First-principles data

compound, case, method, remark, result
SiGe (110) [F-43m] grown on LaAlO3 (10-14) [R-3c], -, r²SCAN+rVV10, -, W_sep 1.94 J m⁻²; closest atomic contact across the interface 1.75 angstrom; interface dipole Δ 2.59 eV
F-43m InAs(110) on F-43m InP(110), -, r²SCAN+rVV10 with HSE06 band edges, -, ΔE_v (InAs relative to InP) 0.46 eV
Zr2InN (0001) [P6_3/mmc] grown on GaAsO4 (0001) [P3_121], -, r²SCAN+rVV10, this method failed a lab check: work of separation, W_sep 5.29 J m⁻²
NbW in contact with Al2O3, -, r2SCAN, a learned potential made the glass, workfunction of the detached gate metal 3.822 eV; unrelaxed work of adhesion 2.730 J m⁻²
PbTiO3 (100) [P4mm] grown on InGaSb2 (001) [P-4m2] [zincblende (100)], -, r²SCAN+rVV10, -, W_sep 0.72 J m⁻²; closest atomic contact across the interface 1.99 angstrom; interface dipole Δ -0.94 eV
"crystalline Au3W in contact with ZrO2, with 2 O/nm² at the interface", -, r2SCAN, a learned potential made the glass; this method failed its lab check, eWF 4.729 eV
Bi2O2Se (103) [I4/mmm]/Sb2Se3 (101) [Pnma] heterojunction, -, r²SCAN+rVV10 with HSE06 band edges, -, ΔE_v (Bi2O2Se relative to Sb2Se3) -0.08 eV
phosphorus replacing silicon at the interface of C54 TiSi2(010) on Si(001), 1.35×10¹⁴ cm⁻², HSE06, a nearly equal site gives another shift; the contact is strongly strained; an idealized interface; the same calculation in r2SCAN failed its lab check, "energy with respect to the main interfacial site when replacing Si in the silicon interior 1.03 eV; site energy when replacing a host atom in the third silicon atomic layer, with the main interface site taken as zero 0.15 eV; energy for Si-site substitution in the second atomic layer of Si with respect to the main interfacial site -0.05 eV; ΔE(X_Si, layer 2 of C54-TiSi2), referenced to the main interface site 0.00 eV; energy required to move the impurity from the main interface site to a substitutional Si site in bulk C54-TiSi2 0.16 eV"
Fm-3m PrH2(110) on P63/mmc AgAlO2(10-10), -, r²SCAN+rVV10 with HSE06 band edges, this method failed a lab check: a barrier's change between two metals on one substrate; 4f levels left out, Φ_Bn 0.53 eV; Φ_Bp 2.35 eV
ML WSi2N4/Os (0001), -, r²SCAN+rVV10, -, rigid work of separation 0.446 J m⁻²; interfacial spacing 3.443 angstrom; work function Φ of the contact 5.396 eV; E_vac(with sheet) − E_vac(without sheet) -0.920 eV
LaNi2 (110) [Fd-3m] on a GeO2 (10-11) [P3_121] substrate, -, r²SCAN+rVV10 with HSE06 band edges, this method failed a lab check: a barrier's change between two metals on one substrate, Φ_Bn 0.27 eV; Φ_Bp 5.16 eV
amorphous SiO2/largely crystalline HfO2 with an oxide layer of 75% Ge and 25% Zr, -, r2SCAN, a learned potential made the glass, ΔV_T -0.076 V; change in thickness on adding the layer 2.740 angstrom; (E − E_crystalline oxide) per cation 0.400 eV